Q: What does DFT-HSE06 give for Au substituting for Pt in LaPtPdIn [P-6m2] (1 in 8)?
A: The D(E) averaged from about 0.4 eV below to about 0.4 eV above E<sub>F</sub> is 0.408 states/eV per atom.

Task: estimate the r2SCAN+rVV10 result for a neutral C vacancy (site 1 of 3) in Ge<sub>8</sub>Si<sub>5</sub>C<sub>3</sub> [Cm] (48-atom supercell).
Answer: D(E) averaged from about 0.4 eV below to about 0.4 eV above E<sub>F</sub> 0.158 states/eV per atom

Q: What does rev-vdW-DF2 give for substitutional Ta on the Hf site (4-fold site) in Hf<sub>6</sub>PdAs<sub>2</sub> [P31m] (1-in-18 replacement)?
A: The D(E) averaged from about 0.4 eV below to about 0.4 eV above E<sub>F</sub> is 0.618 states/eV per atom.

Task: estimate the rev-vdW-DF2 result for TaVCdBr<sub>6</sub> [Cm].
Answer: D(E) averaged from about 0.4 eV below to about 0.4 eV above E<sub>F</sub> 0.381 states/eV per atom, spin polarization near E<sub>F</sub> 49.06 % and maximum local spin moment 0.806 Bohr magnetons